Computed values

- CsKPdH4 (I-4m2): PET-MAD-S 1.6 (machine-learned potential) modulus of rigidity (Hill average) 4.59 GPa, VRH-averaged elastic modulus E 12.39 GPa, elastic stiffness coefficient c11 18.23 GPa, elastic stiffness coefficient c12 11.56 GPa, elastic stiffness coefficient c13 9.57 GPa, elastic stiffness coefficient c33 25.94 GPa